Simulation summary

At the optB88-vdW//rev-vdW-DF2 level, an adlayer of OH on Si-terminated Mo5Si3(110) (1.01 nm² cell) (remark: not checked against measurements) shows an average formation energy per adsorbate at a coverage of 13.9 nm⁻², relative to gas-phase H₂O and H₂ of -0.87 eV.